a single Cu adatom at an A step (with a square microfacet), with Ta in every second site of its edge, of Cu(111) by transition-state theory on RPBE with r2SCAN+rVV10's prefactor (remark: the same calculation in r2SCAN+rVV10 missed its lab check on barriers; the added element's arrangement is assumed) -> ledge-diffusion hop rate per path along the step bottom at 25 °C 1.5e+07 s⁻¹, ledge-diffusion hop rate per path along the step bottom at 100 °C 1.8e+08 s⁻¹, ledge-diffusion hop rate per path along the step bottom at 250 °C 3.1e+09 s⁻¹, ledge-diffusion hop rate per path along the step bottom at 400 °C 1.5e+10 s⁻¹
a single Rh adatom at a B step (with a triangular microfacet), with Si in every second site of its edge, of Rh(111) by transition-state theory on RPBE with PBEsol's prefactor (remark: the same calculation in r2SCAN+rVV10 missed its lab check on barriers; the added element's arrangement is assumed) -> ledge-diffusion hop rate per path along the step bottom at 25 °C 2.9e-05 s⁻¹, ledge-diffusion hop rate per path along the step bottom at 100 °C 0.074 s⁻¹, ledge-diffusion hop rate per path along the step bottom at 250 °C 560 s⁻¹, ledge-diffusion hop rate per path along the step bottom at 400 °C 79000 s⁻¹